* lithium iodide (space group Fm-3m): r2SCAN+D4 frequency of the highest optical mode at Γ with LO–TO splitting 281 cm-1, LO phonon frequency at Γ 281 cm-1